First-principles data

1. Th2O(PO4)2 (Cmce): r2SCAN Fröhlich α (electrons) 5.63, Frohlich coupling strength for holes 7.18
2. cubic InAs(100) on chalcopyrite MgGeAs₂(001): r2SCAN+rVV10 work of separation W_sep 1.76 J/m^2, interfacial dipole step Δ_dip 0.04 eV
3. non-crystalline Ti₃₃.₃₃O₆₆.₆₇, C interstitial (Cᵢ), mean over sites: HSE06 (remark: this method failed its lab check; a learned potential made the glass) E(3+/2+) - E_VBM 2.97 eV, E_CBM - E(3+/2+) 1.27 eV, E(4+/2+) - E_VBM 3.15 eV, E_CBM - E(4+/2+) 1.09 eV, E(2+/0) - E_VBM 3.57 eV, E_CBM - E(2+/0) 0.67 eV
4. cubic Sc₂O₃(100) deposited on cubic PbS(100): r2SCAN+rVV10 with HSE06 band edges (remark: this method missed its lab check) Ec(Sc₂O₃) - Ec(PbS) 2.69 eV
5. IrIn₆Ge₂ (P6̄2m, no. 189), 193Ir Mössbauer spectrum: r2SCAN ΔEQ(Ir) 1.21 mm/s, iridium electric field gradient (Vzz) 7.84 ×10²¹ V/m², EFG asymmetry parameter η at the Ir site 0.00
6. VPt₄ (I4/m, no. 87): r2SCAN V spin moment magnitude (with SOC) 1.00 μB
7. Ni₅Ir (C2/m, no. 12): r2SCAN + SOC orbital moment μL of Ir for b-axis magnetisation 0.157 μB, Ir orbital moment for magnetization along [1 0 0.09] 0.167 μB
8. Sm2Co5Ga2 (R-3m): r2SCAN enthalpy of formation -0.21 eV atom⁻¹
9. Bi2MnF12 (P1): r2SCAN + SOC MAE/V 0.022 MJ/m³, magnetocrystalline energy 0.028 meV per magnetic atom
10. MnGaAl3 (Imma): r2SCAN + SOC orbital moment μL of Mn for b-axis magnetisation 0.021 μB, orbital magnetic moment of manganese with spins along the a axis 0.019 μB
11. Fd-3m TiW(111) [bcc (111)] on P63/mmc C(0001): r2SCAN+rVV10 (remark: the work of separation and contact potential missed their lab checks) ideal work of separation 1.57 J/m^2, junction contact potential -0.83 eV
12. monoclinic NbSe₃(001) on rhombohedral GeTe(112̄0): r2SCAN+rVV10 (remark: this method failed a lab check: work of separation) ideal work of separation 0.35 J/m^2
13. C36 ZrFe₂: r2SCAN + SOC MAE/V -0.016 MJ/m³, magnetocrystalline energy -0.0023 meV per magnetic atom
14. TiMo₂Se₄S₂ (P3m1, no. 156): r2SCAN + SOC (remark: The undoped crystal's own electrons and holes change the coefficient by 10 μV/K or more up to 10²⁰ per cm³ at 300 K, up to 10²⁰ at 600 K and up to 10²¹ at 900 K, and the second set's often at heavier doping and lower temperature too. Those values, of which some even have their sign reversed, hang on the overlap, and on giving electrons and holes the same relaxation time. r2SCAN can close a real gap. HSE06 gives these bands a gap of 0.05 eV) intrinsic thermopower at 600 K 3 uV/K
15. Sc6OsO12 (R-3), 189Os Mössbauer spectrum: r2SCAN eQV_zz(Os) 11.98 mm/s, osmium electric field gradient (Vzz) 16.8 ×10²¹ V/m², EFG asymmetry parameter η at the Os site 0.93
16. Sb₁₆Se₂₁S₃ (P1̄, no. 2): r2SCAN+rVV10 and r2SCAN hole effective mass including the polaron correction 1.7 m_e